First-principles data

MoSi2-type PdTi2 was studied in PBEsol+DMFT, where its max. long-lived d moment (PM state) equals 0.098 Bohr magnetons, its largest unscreened (instantaneous) d-shell local moment equals 1.663 Bohr magnetons and its mass enhancement factor equals 1.176.